Simulation summary

Task: estimate the PBEsol result for the band of the bend of OH bonded to Si (one mode per cell) at the reacting site after the step O-HfCl3* + H2S → O-HfCl2(SH)* + HCl (earlier: HfCl4 binds at O-H and loses Cl as HCl) on α-cristobalite SiO₂(101) with a single-silanol density of 4.9 nm⁻² (in-plane cell area of 1.6 nm²) (remark: not checked against measurements; the product may have lower forms; rough, from few k-points).
Answer: infrared intensity (per cell, summed over both in-plane directions) 120 km/mol